Calculated properties

aqueous complex-formation reaction Ag(H2O)4⁺ + CH2N5⁻ = Ag(CH2N5)(H2O)⁰ + 3 H2O, ligand, in any protonation state: 5-aminotetrazolate
functional: ωB97M-V/SMD//B3LYP-D4 with 12 explicit outer waters
remark: this method missed its lab check; the method's mean absolute error on like measurements is 1.8 log units
decadic logarithm of the complexation constant at 25 °C: 1.9
standard Gibbs free energy change for the reaction at 25 °C: -10.7 kJ/mol

formation of [Zn(CH2N5)(H2O)5]⁺ from [Zn(H2O)6]²⁺ and CH2N5⁻ with release of H2O in aqueous solution, ligand, in any protonation state: 5-aminotetrazolate
functional: ωB97M-V/C-PCM//B3LYP-D4 with no outer waters
remark: the same calculation in ωB97M-V/SMD missed its lab check
decadic logarithm of the complexation constant at 25 °C: 7.1

aqueous complex-formation reaction Ag(H2O)5⁺ + C5H7O2⁻ = Ag(C5H7O2)(H2O)⁰ + 4 H2O, ligand, in any protonation state: acetylacetonate
functional: ωB97M-V/SMD//B3LYP-D4 with no outer waters
remark: this method missed its lab check; the method's mean absolute error on like measurements is 8.1 log units; a structure keeps a stray imaginary mode
decadic logarithm of the complexation constant at 25 °C: 9.1
standard Gibbs free energy change for the reaction at 25 °C: -51.8 kJ/mol

aqueous ligand exchange [Cr(H2O)6]³⁺ + C2H6O7P2²⁻ → [Cr(C2H6O7P2)(H2O)4]⁺ + 2 H2O, ligand, in any protonation state: 1-hydroxyethane-1,1-diphosphonate
functional: ωB97M-V/C-PCM//B3LYP-D4 with no outer waters
remark: the same calculation in ωB97M-V/SMD missed its lab check
decadic logarithm of the complexation constant at 25 °C: 40.4